DFT results

AlInSe3 [C2/m, no. 12] by rVV10 → electron band mass 0.11 m_0
RbNa2NbO4 [I-42m] by GGA-PBEsol → electron band mass 0.65 m_0
CuMgP [F-43m, no. 216] by AM05 → electron band mass 0.09 m_0
Al2RuTi [F-43m, no. 216] by vdW-DF3-opt1 → electron band mass 0.41 m_0
ZnSnBr6 [R-3] by GGA-PBEsol → electron band mass 0.27 m_0
BaHN [Pnma, no. 62] by SCAN+rVV10 → electron band mass 0.59 m_0
InKH2F4 [I422, no. 97] by mBEEF → electron band mass 0.96 m_0
ordered Rb0.5Na0.5HCl2 [I422, no. 97] by GGA-PBEsol → electron band mass 0.44 m_0
Li2LuYSe4 [P2/m] by WC (remark: doubtful) → electron band mass 0.42 m_0
AuMgRbSe2 [P2/c, no. 13] by r²SCAN → electron band mass 0.35 m_0
BeCsBr3 [Cmc21, no. 36] by GGA-PBEsol → electron band mass 0.34 m_0
NaBrF2 [P63/mmc, no. 194] by LDA → electron band mass 0.78 m_0